Formula & Symmetry & Case & Method & Remark & Voronoi atomic spin population ρ [electrons] & s contribution to the site's PAW-sphere spin magnetisation [electrons] & p contribution to the site's PAW-sphere spin magnetisation [electrons] & d-projected spin magnetization within the atom's PAW sphere [electrons] \\
\hline
diamond cubic Si & Fd-3m & Ge on Si's site next to interstitial Si, charge +1, spin 1/2, about Cs symmetry, nucleus: Ge with 4 Si at 2.39 to 2.43 Å, part of the defect, 3.09 Å from the atom with the most spin & HSE06 hybrid DFT & this charge is never the stable one & 0.016 & 0.003 & 0.003 & 0.002 \\